compound	case	theory	remark	shortest interfacial Cl-Y bond, adsorbate Cl to substrate Y [Å]	shortest interfacial B-O bond, adsorbate B to substrate O [Å]	largest change in B–Cl bond distance upon adsorption [Å]
BCl₃ on fluorinated cubic bixbyite Y₂O₃(111) at 9.3 F nm⁻²	molecularly adsorbed at 0.52 per nm²	r2SCAN+rVV10	one of several forms of this termination	2.81	1.40	0.204